Computed values

## baddeleyite-type HfO2, nearest-neighbor Ta_Hf–N_i pair, charge +1, spin 1/2, about C1 symmetry, nucleus: Hf with 6 O at 2.03 to 2.24 Å and 1 N at 2.20 Å, 2.2 Å from the atom with the most spin
r²SCAN on HSE06 geometries results
remark: this charge is never the stable one
Voronoi atomic spin population ρ: 0.001 electrons